{"formula": "CaMn4Al8", "sg": "Immm", "case": "neutral Ca-on-Al antisite (12-fold site), 26-atom cell, from the pure elements", "xc": "LAK", "remark": "doubtful: it includes the strain energy of another functional's geometry", "formation energy [eV]": 0.1}
{"formula": "hexagonal SrZn₂", "sg": "P6/mmm", "case": "In replacing Zn, site fraction 1/24", "xc": "PBEsol", "substitution energy [eV]": -0.3}
{"formula": "trigonal Na₂CdSTe (112̄0)", "sg": "P3m1", "case": "t_film = 6.8 Å", "xc": "PBEsol", "electron affinity [eV]": 3.1}
{"formula": "orthorhombic Ag₂ClF₂ (001)", "sg": "Fddd", "case": "t_film = 9.5 Å", "xc": "r2SCAN+D3(BJ)-ATM", "surface energy [J/m2]": 0.4}